formula  symmetry  theory  crystal density [g/cm³]  energy above the lowest-energy combination of other phases [meV/atom]  density of states at the Fermi level [per eV per atom]
TbCu2Al3  P6/mmm  DFT (r2SCAN)  6.18  -16  0.25